Calculations on the complex of TiH2I2 with SiH3I formed when TiHI3 and SiH4 exchange ligands in the gas phase (singlet state) with ωB97X-D3(BJ) yield a distance between the Si and I atoms that become bonded in the reaction of 2.46 angstrom and a Si–I Mayer BO (bond made in the reaction) of 0.99.
With ωB97X-D3(BJ), we obtain for the gas-phase reaction Si(CH3)4 + HI → SiI(CH3)3 + CH4 a distance between the newly bonded Si and I atoms in the first product of 2.45 angstrom, a first-product Mayer bond order for the newly created Si–I bond of 1.06, a Si Hirshfeld charge (first product) of 0.35 e, a d(H–C) of the new bond in the second product of 1.10 angstrom and a Mayer bond order of the new H-C bond in the second product of 1.00.